Simulation summary

r2SCAN meta-GGA gives a (10-10)-oriented BaSr₂MgSi₂O₈ surface (space group P-3m1) (terminated by a half layer of BaMg, with 2 O and SrSiO₂ beneath, from the bulk band edges) an ionization energy of 4.32 eV.